According to HSE06, tetragonal AlIn$_4$SbAs$_4$ [I-4] has a computed bandgap energy of 0.75 eV.
According to HSE06, pyrochlore Pt$_2$Y$_2$O$_7$ has a computed bandgap energy of 3.17 eV.